Computed values

Crystal; Space group; Theory; Result
W5Ti4Ta; P4/mmm, #123; SevenNet-0 (machine-learned potential); energy of formation -0.2 eV per atom
Ca4Hf3O10; I4/mmm; N12; hole mass (harmonic mean over directions) 1.426 m_e